When Ti4CrN4 (space group I4/m) (+3.6% biaxial strain in the (001) plane) is calculated with DFT-PBEsol, the N(E) within ~0.2 eV of E_F is 0.523 states/eV per atom, the spin polarization near the Fermi level is -26.04 %, the largest local spin magnetic moment μ_spin is 1.459 μB, the ΔE vs. the undeformed cell is 39.77 meV/atom and the ⟨σ_∥⟩ (tension positive) is 13.92 GPa.

When Ba4Fe (space group Pm-3m) is calculated with HISS, the N(E) within ~0.2 eV of E_F is 0.584 states/eV per atom, the spin polarization near the Fermi level is -17.76 %, the C11 is -0.73 GPa, the C12 is 23.26 GPa, the C44 is 9.35 GPa and the largest local spin magnetic moment μ_spin is 3.047 μB.

We ran optB88-vdW on infinite-layer SrCuO2 (space group P4/mmm, No. 123) (under uniaxial strain of +1.5% in the [001] direction, other dimensions fixed) and found that its N(E) within ~0.2 eV of E_F is 0.174 states/eV per atom and its Fermi-surface average of v_F is 6.939 10⁵ m/s.

When TaCoNi2 (space group P4/mmm, No. 123) is calculated with r2SCAN+rVV10, the N(E) within ~0.2 eV of E_F is 0.180 states/eV per atom and the Fermi-surface average of v_F is 3.572 10⁵ m/s.

We ran DFT-HSE06 on Y4CoNi3Sn2 (space group Cm) (-1.5% biaxial strain in the (010) plane, other dimensions held) and found that its N(E) within ~0.2 eV of E_F is 0.405 states/eV per atom, its ΔE vs. the undeformed cell is 6.212 meV/atom and its ⟨σ_∥⟩ (tension positive) is -3.480 GPa.

We ran DFT (LDA) on FeRuIr4 (space group P2/m, No. 10) and found that its N(E) within ~0.2 eV of E_F is 1.010 states/eV per atom, its spin polarization near the Fermi level is 3.84 % and its largest local spin magnetic moment μ_spin is 1.838 μB.

When WCo3 (space group Pm-3n) (no spin) is calculated with DFT-HSE06, the N(E) within ~0.2 eV of E_F is 0.769 states/eV per atom.

When SrPd2Si2 (space group P4/nmm, No. 129) is calculated with DFT-HSE06, the N(E) within ~0.2 eV of E_F is 0.366 states/eV per atom.

When Nb2Ag (space group P4/nmm, No. 129) is calculated with vdW-DF2, the N(E) within ~0.2 eV of E_F is 0.917 states/eV per atom.

When cubic barium nickel trioxide (in the SrNiO3 lattice) is calculated with DFT-HSE06, the N(E) within ~0.2 eV of E_F is 0.324 states/eV per atom and the largest local spin magnetic moment μ_spin is 1.046 μB.

When MnRh2In (space group P4/mmm) is calculated with r2SCAN+SOC, the N(E) within ~0.2 eV of E_F is 0.421 states/eV per atom, the largest local spin magnetic moment μ_spin is 3.979 μB and the maximum absolute m_orb over all atomic sites is 0.013 μB.

When PbSi3 (space group P-4m2, No. 115) is calculated with DFT-PBEsol, the N(E) within ~0.2 eV of E_F is 0.069 states/eV per atom, the shear modulus (VRH average) is 37.51 GPa, the Hill-averaged Young's modulus is 94.92 GPa, the C11 is 123.1 GPa, the C12 is 29.97 GPa and the C13 is 48.90 GPa.

When Fe4Pt4Ni (space group I4/mmm, No. 139) is calculated with DFT-HSE06, the N(E) within ~0.2 eV of E_F is 0.439 states/eV per atom, the spin polarization near the Fermi level is -48.28 % and the largest local spin magnetic moment μ_spin is 3.461 μB.

We ran DFT-r2SCAN on Hf2CrN (space group P6_3/mmc, No. 194) (remark: not the ground state) and found that its N(E) within ~0.2 eV of E_F is 0.582 states/eV per atom, its spin polarization near the Fermi level is 23.59 % and its largest local spin magnetic moment μ_spin is 3.097 μB.

When MoCo7 (space group P-6m2, No. 187) is calculated with DFT (LDA), the N(E) within ~0.2 eV of E_F is 1.121 states/eV per atom, the spin polarization near the Fermi level is 0.78 %, the shear modulus (VRH average) is 138.8 GPa, the Hill-averaged Young's modulus is 358.0 GPa, the C11 is 473.6 GPa and the C12 is 198.8 GPa.

We ran DFT-r2SCAN on La2Pt2CuAuZn4 (space group P-4m2, No. 115) (uniaxially strained by +1.5% along [110]) and found that its N(E) within ~0.2 eV of E_F is 0.532 states/eV per atom, its ΔE vs. the undeformed cell is -0.088 meV/atom and its axial stress under uniaxial loading (tensile positive) is 0.157 GPa.

We ran DFT-HSE06 on Cr3Si-type triniobium aluminide (uniaxially strained by -1% along [001]) and found that its N(E) within ~0.2 eV of E_F is 1.083 states/eV per atom, its ΔE vs. the undeformed cell is -1.873 meV/atom and its axial stress under uniaxial loading (tensile positive) is 0.500 GPa.

When FeCu7 (space group I4/mmm, No. 139) is calculated with DFT-HSE06, the N(E) within ~0.2 eV of E_F is 0.193 states/eV per atom, the spin polarization near the Fermi level is 8.86 % and the largest local spin magnetic moment μ_spin is 3.481 μB.

When Mo2TaSe2Te4 (space group P3m1, No. 156) is calculated with r2SCAN+rVV10, the N(E) within ~0.2 eV of E_F is 0.428 states/eV per atom.

When Ce2CN2O2 (space group P-3m1) is calculated with PBEsol+SOC, the N(E) within ~0.2 eV of E_F is 1.733 states/eV per atom, the largest local spin magnetic moment μ_spin is 0.840 μB and the maximum absolute m_orb over all atomic sites is 0.752 μB.

We ran r2SCAN+D3(BJ) on Br (space group I4/mmm) and found that its N(E) within ~0.2 eV of E_F is 0.420 states/eV per atom and its Fermi-surface average of v_F is 12.99 10⁵ m/s.

When PtAg (space group R-3m, No. 166) ((0001) plane strained biaxially by +1%) is calculated with rSCAN, the N(E) within ~0.2 eV of E_F is 0.663 states/eV per atom and the Fermi-surface average of v_F is 5.431 10⁵ m/s.

We ran rev-vdW-DF2 on Ta6Te3S (space group Amm2, No. 38) (P = 6 GPa) and found that its N(E) within ~0.2 eV of E_F is 0.618 states/eV per atom.

We ran WC on bismuth nickel oxide (space group R-3c, No. 167) and found that its N(E) within ~0.2 eV of E_F is 0.425 states/eV per atom.